Calculated properties

crystal  symmetry  case  theory  DOS near EF (about ±0.4 eV) [states/eV per atom]
cubic In  Fm-3m  -  GGA-PBE  0.420
ZrMo2  I41/amd  neutral Mo vacancy, under -0.8% of biaxial strain in the (001) plane, 24-atom cell  r²SCAN  0.791